{"compound": "tetragonal TlGaPAs", "space_group": "I4̄m2", "method": "PBEsol", "ρ [g/cm^3]": 6.365, "mean NN distance [Å]": 2.469, "a-axis lattice constant [Å]": 8.207, "cell parameter along the c axis [Å]": 11.77}
{"compound": "cubic SrTiO₃", "space_group": "Pm3̄m", "system": "under uniaxial strain of -1% in the [001] direction", "method": "rigid-ion Morse (force field)", "lowest zone-center optical phonon frequency (negative if imaginary) [1/cm]": 170.2}
{"compound": "LiLaAg2", "space_group": "P4/mmm", "method": "PBEsol", "E_form [eV per atom]": -0.10}
{"compound": "tetragonal Ba₂AlNbO₆", "space_group": "P4/mmm", "method": "r2SCAN+D3(BJ)-ATM", "E_form [eV per atom]": -3.21}
{"compound": "rhombohedral ordered In₀.₅Ga₀.₅Se", "space_group": "R3m", "system": "at 4 GPa", "method": "LDA", "V/N [Å³ per atom]": 23.5}
{"compound": "monoclinic Ca₆Y₂Co₄O₁₅", "space_group": "C2", "method": "PBE+U", "a-axis lattice constant [Å]": 17.30, "cell parameter along the b axis [Å]": 5.788, "cell parameter along the c axis [Å]": 7.615, "lattice angle β of the conventional cell [°]": 90.20}
{"compound": "Fe3NiB2", "space_group": "Cmcm", "system": "+2% biaxial strain in the (001) plane", "method": "PET-OMat-S (machine-learned potential)", "E_strain [meV per atom]": 9.005, "mean in-plane stress σ∥ (positive = tensile) [GPa]": 7.901}
{"compound": "zinc-blende InSb", "lab value": "Knoop hardness 2.2 GPa, longitudinal speed of sound 3.66 km/s (298 K), transverse speed of sound 1.91 km/s (293 K), Debye temperature 202 K", "method": "r2SCAN+rVV10", "theoretical Vickers hardness (Hv, empirical model) [GPa]": 3.345, "longitudinal sound speed in the polycrystalline material [km/s]": 3.633, "vt (polycrystal) [km/s]": 1.980, "elastic Debye temperature θD [K]": 201.5}
{"compound": "tetragonal perovskite PbTiO₃", "system": "at 16 GPa", "method": "PBEsol", "remark": "doubtful", "effective mass of electrons [m_0]": 0.65}
{"compound": "cubic BaSrTi₂O₆", "space_group": "Fm3̄m", "lab value": "Ba0.5Sr0.5TiO3 (alloy, Pm-3m): optical gap 3.2 eV (film, spin-coated at 8000 rpm on Si(100), annealed 850 C, reflectance Tauc plot)", "method": "HSEsol", "calculated band-gap energy [eV]": 3.03}
{"compound": "trigonal GeSi₂", "space_group": "P3m1", "system": "(112̄0) plane strained biaxially by -2.4%, remaining dimensions unchanged", "method": "GFN1-xTB (tight binding)", "E_strain [meV per atom]": 16.90, "mean in-plane stress σ∥ (positive = tensile) [GPa]": -5.250}
{"compound": "monoclinic Ga₆P₄SbAs", "space_group": "Cm", "method": "PBEsol+D3(BJ)", "orientationally averaged effective hole mass (harmonic average) [m_0]": 0.150}
{"compound": "GaAlNSb", "space_group": "R3m", "method": "rVV10", "E_form [eV per atom]": -0.09}
{"compound": "tetragonal YLuAl₂O₆", "space_group": "I4̄2m", "system": "at 10 GPa", "method": "PET-OMat-S (machine-learned potential)", "remark": "without LO-TO splitting", "highest Γ-point phonon frequency [1/cm]": 831}
{"compound": "trigonal Sc₃InGa₂N₆", "space_group": "P3m1", "method": "LDA", "effective mass of electrons [m_0]": 0.44}
{"compound": "tetragonal Zr₂GeSiO₈", "space_group": "I4̄", "method": "LDA", "effective mass of electrons [m_0]": 1.63}
{"compound": "cubic MnRh₂Lu", "space_group": "Fm3̄m", "method": "PBEsol", "net magnetization [μB/atom]": 1.08}
{"compound": "rhombohedral ordered GaSe₀.₅S₀.₅", "space_group": "R3m", "system": "at 1.5 GPa", "method": "HSE06@PBE", "calculated band-gap energy [eV]": 1.69}
{"compound": "NbMoN2", "space_group": "R-3m", "method": "r2SCAN", "remark": "doubtful: it includes the strain energy of another functional's geometry", "E_form [eV per atom]": -0.60}
{"compound": "rock-salt TiN", "space_group": "Fm3̄m", "system": "biaxial ε∥ = -0.75%, (001) plane", "method": "r2SCAN+rVV10", "N(E) within ~0.2 eV of EF [states/eV per atom]": 0.398, "average Fermi velocity [10⁵ m/s]": 7.420, "E_strain [meV per atom]": 2.302, "mean in-plane stress σ∥ (positive = tensile) [GPa]": -5.429}
{"compound": "TiSiC2", "space_group": "Cm", "system": "+2.4% biaxial strain in the (001) plane", "method": "PET-OMat-S (machine-learned potential)", "V/N [Å³ per atom]": 12.2}
{"compound": "orthorhombic ordered Hf₀.₂₅Ti₀.₇₅N", "space_group": "Cmmm", "system": "biaxial ε∥ = +1%, (001) plane", "method": "GFN1-xTB (tight binding)", "V/N [Å³ per atom]": 9.4}
{"compound": "trigonal TiPt₃SSe₇", "space_group": "P3m1", "method": "r2SCAN+D3(BJ)-ATM", "net magnetization [μB/atom]": 0.01}
{"compound": "cubic NiAgCuAl", "space_group": "F4̄3m", "method": "PW91", "N(E) within ~0.2 eV of EF [states/eV per atom]": 0.444, "average Fermi velocity [10⁵ m/s]": 7.809}